DFT results

| compound | system | functional | remark | Zn 2p3/2 XPS shift due to final-state effects, measured from the substrate's own peak [eV] |
|---|---|---|---|---|
| hydroxylated (0001) slab of wurtzite ZnO (bridging OH: 5.6 nm⁻²) | surface Zn atom (bonded to 3 O, and to N of the adsorbate; 1.4 Å below the adsorbate-free surface's top heavy atom) beside intact adsorbed pyridine, areal coverage of 0.92 per square nanometer | r2SCAN ΔSCF on r2SCAN+rVV10 geometries | the slab has an unscreened polarization field; a bond of the surface opens | -0.01 |